Calculated properties

formula; symmetry; functional; result; measured
CrNi6Pd; P4/mmm; r2SCAN meta-GGA; magnetic moment 0.42 μB per atom; -
Sc4CuAg3; P4/mmm; r2SCAN meta-GGA; resistivity times mean free path along worst axis 12.6 ×10⁻¹⁶ Ω m²; -
rhombohedral B13N2; -; r2SCAN meta-GGA; density 2.60 g/cm³; density 2.666 g/cm³
Co3Te2Se2; C2/m; r2SCAN meta-GGA; "electrons per atom (filled shells, Se 4p) 4.5; band centre from the Fermi level (filled shells, Se 4p) -4.11 eV"; -